- KGaGeSe₃S (P1): PBEsol+D3(BJ) mixing enthalpy with respect to I4̄ KGaGeS₄ and I4̄ KGaGeSe₄ 1.050 meV per atom